First-principles data

| Compound | Symmetry | Case | Method | Remark | Result |
|---|---|---|---|---|---|
| gas-phase reaction WF6 + C6H5OH → W(OC6H5)F5 + HF | - | second reactant: a molecular model of a phenolic hydroxyl; surface modeled: an oxidised carbon mask, or a resist | PW6B95-D3(BJ)//ωB97X-D3(BJ) | not checked against measurements | ΔH_rxn at 298 K -13.8 kJ mol⁻¹ |
| amorphous SiO2 | - | reaction Si-O + H2 → Si-H + H-O of one molecule with one Si-O bond, at one 1.65 Å bond picked for a low transition state, with the attacked Si bonded to 4 O, and the leaving O to 2 Si at an angle of 157° to the bond | PBE0-D3(BJ) on r²SCAN+rVV10 geometries | a learned potential made the glass | calculated supercell bandgap at the Γ point prior to insertion of the molecule 8.25 eV; calculated supercell band gap at Γ with the unreacted molecule nearby 8.29 eV; calculated Γ-point band gap of the cell at the transition state 7.97 eV; calculated zone-centre energy gap of the cell at the product geometry 8.19 eV |
| amorphous ternary oxide containing indium and zinc in a mole ratio of 1 to 1 | - | O atom (bonded to 4 In; 3.28 Å from the defect) at an O vacancy (charge +2; the missing O was bonded to 3 In and 1 Zn; nearest metals In at 2.1 Å, Zn at 2.5 Å, In at 2.6 Å, In at 2.6 Å and In at 3.5 Å) | r²SCAN | such values missed their lab check; a learned potential made the glass; includes a lasting rearrangement of the glass | C_Q (e²qQ/h) of ¹⁷O -2.45 MHz; η (EFG) 0.33 |
| aluminium nitride | P6_3mc | C substituting for Al at the I2 intrinsic stacking fault on (0001), net charge +1 e | HSE06 on r²SCAN geometries | not checked against measurements | dopant segregation energy at the site closest to the fault plane, taken from the side of the polar fault with the lower dopant energy, negative values meaning segregation is favored 0.416 eV; minimum segregation energy over sites near the planar fault, for the side of the polar fault on which the defect has the lower energy, negative if bound to the fault 0.011 eV |
| Ag | Fm-3m | Zr on Ag's site next to a vacancy of Ag, in the lowest form on its migration path | PBEsol | a rival form or path lies close; this method missed its lab check | minimum principal component of the elastic dipole tensor (positive = expansive) -0.5 eV; median of the three elastic dipole tensor eigenvalues (positive when the crystal tends to expand) -0.5 eV; largest eigenvalue of the defect force-dipole tensor (positive when the defect expands the lattice) -0.3 eV |
| H at an interstitial site in amorphous In-Ga-Zn oxide (In:Ga:Zn = 1:1:2 at. ratio) | - | S4 (162-atom structural model) | HISS + transition-state theory with r²SCAN prefactors | a learned potential made the glass; the activation energy is too high, to judge by measurements | trap-limited defect diffusivity at 400 °C as log10(D in cm²/s), EF at the CBM, trapping in charge state -1 -13.1 |
| added Ru atom in a-SiOCN (11% H) | - | q = 0, ensemble mean over amorphous models, lowest-energy site in each | r²SCAN | this method missed its lab check; the glass is a bond-switching model | nearest-neighbor distance of Ru 1.88 Å |
| a-InGaZnO4 obtained at a quenching rate of 270 K ps⁻¹ | - | Zn atom (bonded to 4 O at 1.90 to 2.04 Å), pristine, quenched model 6 | HSE06 on r²SCAN geometries | such values missed their lab check; a learned potential made the glass | ⁶⁷Zn quadrupolar coupling constant C_Q 19.0 MHz |
| reaction 5/2 TiAl(s) + TiF4(g) → 7/6 Ti3Al(s) + 4/3 AlF3(s) | - | - | optB88-vdW//rev-vdW-DF2 | this method missed its lab check, putting depositions too far uphill | ΔEel for the reaction -2.74 eV; thermodynamic driving force as ΔG of reaction at 200 °C, each gas at 1 bar -1.61 eV; thermodynamic driving force as ΔG of reaction at 300 °C, each gas at 1 bar -1.39 eV; thermodynamic driving force as ΔG of reaction at 400 °C, each gas at 1 bar -1.17 eV |
| Ru2Si | Pnma | free-standing 0.43 nm diameter [100] nanowire, 6 atoms per repeat, as Ru4Si2 | RPBE on rescaled r²SCAN geometries | - | maximum atomic magnetic moment 1.06 μ_B; min. on-site moment μ_min (negative if antiparallel to μ_max) -0.02 μ_B; sum of local magnetic moments per 6-atom cell 2.42 μ_B |
| hydrogenated amorphous silicon nitride (SiN:H) with 20% H (modelled as Si44N62H26) | - | one NO molecule, at one cell's lowest site, centred 1.69 Å from the nearest atom of the undisturbed glass, closest contact N to N 2.11 Å, at rest | r²SCAN+rVV10 | the glass is a bond-switching model; the search can miss sites where the gas takes an electron or reacts | guest harm. vib. freq. (highest, glass fixed) 1730 cm^-1; 2nd highest harmonic eigenfrequency of the guest with the glass immobilised 440 cm^-1; guest harm. vib. freq. (3rd highest, glass fixed) 240 cm^-1; 4th highest harmonic frequency of the guest (host atoms fixed) 150 cm^-1; 5th highest harmonic frequency of the guest (host atoms fixed) 110 cm^-1; 6th highest harmonic frequency of the guest (host atoms fixed) 80 cm^-1 |
| elemental silicon | - | K interstitial (K_i), using elemental reference phases for the atomic chemical potentials | r²SCAN with HSE06 band edges | a lower state may be missing; not checked against measurements | defect formation enthalpy with the Fermi energy at midgap 4.34 eV; ground-state defect charge for EF − EV = Eg/2 1 e |
| the reaction SiH3F* → SiH2F* + H* on Si-terminated Mo3Si(110) | - | - | harmonic transition-state theory on optB88-vdW//rev-vdW-DF2 | the same calculation in rev-vdW-DF2 missed its lab check on barriers; no saddle was found on the path | log10 of the forward rate constant in s⁻¹ at 200 °C 9.6; log10 of the forward rate constant in s⁻¹ at 300 °C 10.3; log10 of the forward rate constant in s⁻¹ at 400 °C 10.8; common logarithm of the reaction probability per molecule striking the surface from the gas at 300 °C 0.0 |
| amorphous Al2O3 with 7.2 OH per nm² | - | reaction MoCl5 → MoCl4* + Cl* at a full inhibitor layer of hexanethiol (bound by HexSH + OH* → C6H13S* + H2O; 4.5 per nm²), 1.11 nm² cell | HSE06-D3(BJ)//r²SCAN+rVV10 | not checked against measurements; a higher saddle may lie on the way; a surface atom is drawn up, over an unknown barrier; an unconfirmed saddle; one patch of a glass that a learned potential made; the slab has a lower form | transition-state energy referenced to the reactants at infinite separation 0.98 eV; shift of the transition-state energy by the inhibitor, inhibited less uninhibited surface, each at its best site 2.94 eV |
| wurtzite AlN with B on 4.17% of the cation sites and Lu on 4.17% of the cation sites | - | stress-free, one quasi-random Al44B2Lu2N48 cell, single domain | PBEsol | not checked against measurements | elastic stiffness coefficient c11 (Voigt notation) 363 GPa; elastic stiffness coefficient c12 (Voigt notation) 137 GPa; elastic stiffness coefficient c13 (Voigt notation) 114 GPa; elastic stiffness coefficient c33 (Voigt notation) 341 GPa; elastic stiffness coefficient c44 (Voigt notation) 106 GPa |
| the reaction AlClI* → AlCl* + I* on Al-terminated Al3Ta(110) | - | - | RPBE//rev-vdW-DF2 | this method puts whole depositions too far uphill | ΔrE for separately adsorbed species 0.34 eV |
| reaction Cu(P(CH3)3)(Cp)* + O* → Cu(cyclo[CCHCHCHCH])(P(CH3)3)* + OH* on Cu(111) | - | - | r²SCAN+rVV10//rev-vdW-DF2 | the same calculation in rev-vdW-DF2 missed its lab check; a lower minimum lies just before the saddle | activation barrier with respect to the separately adsorbed reactants 0.18 eV |
| clean (-111)-oriented monoclinic ZrO2 surface | - | F atom (in F5W; bonded to W; 1.3 Å above the adsorbate-free surface's top heavy atom) of reacted WF6 (split into F5W (on O and Zr) and F (on Zr)), adsorbate coverage of 0.75 per nm² | PBEsol ΔSCF on r²SCAN+rVV10 geometries | not checked against measurements; other products may be lower | F 1s CLS vs. W-bonded F in gas-phase WF6 -2.84 eV |
| clean (-111)-oriented monoclinic HfO2 surface | - | surface Hf atom (bonded to 6 O, and to F of the adsorbate; 0.8 Å below the adsorbate-free surface's top heavy atom) beside intact adsorbed MoF6, adsorbate coverage of 0.76 per nm² | r²SCAN+rVV10 | at best metastable, as a reacted form is lower | smallest bonded Hf–O distance 1.98 Å; largest bonded Hf–O distance 2.55 Å; bond length between surface Hf and adsorbate F 2.18 Å |
| rutile germanium(IV) oxide | - | F–vacancy complex (F_O–V_Ge), charge -3, atom: F with 2 Ge at 1.90 to 1.91 Å, part of the defect | r²SCAN | - | ground-state Bader charge of F -0.75 e |
| dissociative ionization of gaseous CH2CHO by electron impact to give HCO + CH2⁺ + 2 e⁻ | - | parent molecule: vinoxy radical | r²SCAN-D4//ωB97X-D3(BJ) | not checked against measurements | thermodynamic energy threshold E_thr at 0 K 14.74 eV |
| gas-phase reaction WOCl4(OMe2) → WOCl4 + Me2O | - | - | r²SCAN-D4//PBE0-D3(BJ) | this method missed its lab check | bond dissociation enthalpy (BDE) at 298 K 61.1 kJ mol⁻¹ |
| wet-etch step in which aqueous HF2⁻ breaks the Si-Ge bond of Si(OSiH3)(GeH3)2-GeH3 (cluster model for SiGe with native oxide on top) | - | 3 added explicit waters, c(etchant) = 1 mol/L, along the associative path | PBE0-D3(BJ)/SMD//B3LYP-D4 | this method missed its lab check | ΔG(TS4) vs. separated reactants (2 H transfers, 25 °C) 65.5 kJ mol⁻¹; Gibbs free energy of the product complex relative to the separated reactants at 25 °C -43.9 kJ mol⁻¹ |
| gas-phase dissociative electron attachment e⁻ + SiMe3(NEtMe) → SiMe3 + NEtMe⁻ | - | - | r²SCAN-D4//ωB97X-D3(BJ) | not checked against measurements | thermodynamic energy threshold E_thr at 0 K 3.16 eV |
| gas-phase ion-pair formation e⁻ + Ru(PhEt) → Ru⁻ + PhEt⁺ + e⁻ | - | PhEt: ethylbenzene | PBE0-D3(BJ)//ωB97X-D3(BJ) | not checked against measurements; an atom's spin-orbit lowering may be too small | thermodynamic energy threshold E_thr at 0 K 9.53 eV |
| 4H-SiC (P63mc) with B on 0.781% of the C sites (3.8×10²⁰ cm⁻³) | - | periodic array of neutral dopants, site beside 4 Si (quasi-cubic), at the undoped r2SCAN lattice, site symmetry 3m, no spin-orbit coupling | r²SCAN | not checked against measurements; another form is close in energy, and other methods may prefer it; its carriers are neither clearly free nor bound; the valence band edge is ill-defined | calculated average energy above Ev of the dopant-induced gap band in the majority-spin channel 0.07 eV; calculated lower edge of the spin-up (majority) impurity band in the bandgap relative to EV -0.10 eV; calculated upper limit of the majority-spin band of impurity gap states above the valence-band maximum (VBM) 0.16 eV; in-gap impurity band filling (majority spin) 81 %; fraction of the majority-spin in-gap impurity band localized on B 13 %; weight of the majority-spin in-gap impurity band on the neighbors of B 12 % |
| amorphous In-Ga-Zn oxide (In:Ga:Zn = 2:1:1) | - | O atom (bonded to 1 In, 2 Ga and 1 Zn; 3.28 Å from the defect) at an O vacancy (charge 0; the missing O was bonded to 2 Ga and 1 Zn; nearest metals Zn at 1.5 Å, Ga at 1.6 Å, Ga at 2.3 Å, Ga at 2.5 Å and Ga at 3.4 Å) | LAK on r²SCAN geometries | such values missed their lab check; a learned potential made the glass | C_Q (e²qQ/h) of ¹⁷O -1.43 MHz |
| subsurface interstitial O under the Al-terminated γ-TiAl(110) surface | - | indices of the four-atom cell, 1.5 O atoms/nm², most stable site up to 2.15 Å deep | rev-vdW-DF2 | - | Δr_max (host atoms) 0.20 Å; deformation energy E_def of the host lattice 0.34 eV |
| the gas-phase reaction MoH2Cp2 → MoCp2 + H2 | - | - | r²SCAN+rVV10//ωB97M-V | the same calculation in ωB97M-V missed its lab check on main-group barriers; a bond opens before this saddle, over an unknown barrier; the products need a change of spin | enthalpy of activation at 298 K for a single step 155.6 kJ mol⁻¹ |
| 180° ferroelectric domain wall lying in the (11-20) plane of wurtzite ZnO | - | {11-20} inversion domain boundary, biaxially strained by -3% in the plane normal to [0001] | HSE06 on r²SCAN+rVV10 geometries | not checked against measurements; small changes of the gap are unreliable | calculated energy gap (of a single domain, on the supercell's k-mesh) 2.5 eV; calculated energy gap (with the walls, on the supercell's k-mesh) 2.5 eV; upward shift of the valence band top from its single-domain position 0.04 eV; conduction band edge relative to a single domain's 0.06 eV |
| polar Pca2₁ phase of Hf0.5Zr0.5O2 with 6.25 cat.% Ca and compensating vacancies on 3.12% of O sites | - | σ = 0, Hf15Zr15Ca2O62 SQS (one configuration), homogeneous P reversal through Pbcm, O anions traversing the metal planes | r²SCAN+rVV10 | - | cell volume per cation at the saddle point 33.22 Å³; calculated energy gap (at the transition state) 3.9 eV |
| HfZrO4 | Pc | interstitial H next to interstitial O, polar orthorhombic phase, Hf and Zr in alternate (001) planes, charge 0, spin 1/2, about C1 symmetry, nucleus: Hf with 8 O at 2.10 to 2.64 Å, 2.13 Å from the atom with the most spin | PBEsol on HSE06 geometries | this charge is never the stable one | Voronoi atomic spin population ρ 0.001 electrons |